Compound; Symmetry; System; Theory; Calculated band gap [eV]; experiment
aluminum arsenide (AlAs); -; -; GW (G0W0@LDA); 1.98; band gap 2.16 eV (approximate)
AgBiCl4; -; sheet; HSE06@PBE; 3.14; -
TaAg3 intermetallic; Pm-3m; -; PW91; 0.00; -
ZrVC2; P4/mmm; +3% biaxial strain in the (001) plane, other dimensions held; PBE; 0.00; -
HfSn3S8; P2/m; -; HSE06@PBE; 0.94; -
AgAl3; P-6m2; -; r2SCAN; 0.00; -
SnGeSeTe; Pmn2_1; [100] axis strained uniaxially by +1.5%; rev-vdW-DF2; 0.31; -
GeSi7; I-42m; -; LDA; 0.38; -